Simulation summary

Within DD-RSH-CAM, TeSO6 (R-3, #148) is found to have a theoretical smallest direct gap of 4.155 eV.
Within PET-MAD-S 1.6 (machine-learned potential), TiMo2Ru (Immm, #71) is found to have a ΔEf of -0.26 eV/atom.
Al3BAs4 (Pmm2, #25) was studied in LDA, where its volume equals 19.9 A^3/atom.
Within r²SCAN, SrAuSn (P63/mmc, #194) (at the lattice parameters of BaAuSn) (remark: doubtful) is found to have an electrical resistivity at 300 K of 105.5 uOhm cm.
Fr2Cs3NaH6 (Cm, #8) was studied in r2SCAN+SOC, where its electron effective mass equals 0.45 m0.
Ge2Sb2Se5 (R3m, #160) was studied in rev-vdW-DF2, where its bulk modulus B equals 35 GPa.
HfIn3N4 (Pm-3m, #221) (+1.6% (110) biaxial strain) was studied in TPSS, where its theoretical electronic band gap equals 0.00 eV.
Within LDA, Ag4SiGeS6 (Cm, #8) is found to have an average DOS within approximately ±0.4 eV of the Fermi level of 0.117 states/eV per atom and a ΔE_mix vs. Imm2 Ag2GeS3 and Imm2 Ag2SiS3 of 0.482 meV per atom.
AsSeBr (P63mc) was studied in PET-OMat-S+D3(BJ) (machine-learned potential), where its bulk modulus B equals 23 GPa.
Within HSE, NaAg4Br5 (I4/mmm) (-1.6% biaxial strain in the (001) plane) is found to have a theoretical electronic band gap of 2.12 eV.
Within GGA-PBEsol, SnGePAs (R3m, #160) (at the lattice parameters of ZnGePAs) is found to have an average DOS within approximately ±0.2 eV of the Fermi level of 0.593 states/eV per atom, a mean Fermi velocity ⟨vF⟩ of 7.168 10⁵ m/s, a direction-averaged ωp of 6.729 eV, a ħω_p,ab of 6.830 eV, a c-axis Drude plasma frequency of 6.524 eV and a product of resistivity and electron mean free path, averaged over directions of 9.139 10⁻¹⁶ Ω m².
Within r²SCAN, MoNiAl2 (Fm-3m, #225) (+2% (001) biaxial strain) is found to have an average DOS within approximately ±0.2 eV of the Fermi level of 0.824 states/eV per atom, a mean Fermi velocity ⟨vF⟩ of 3.881 10⁵ m/s, a direction-averaged ωp of 5.583 eV, a ħω_p,ab of 5.675 eV, a c-axis Drude plasma frequency of 5.393 eV and a product of resistivity and electron mean free path, averaged over directions of 7.148 10⁻¹⁶ Ω m².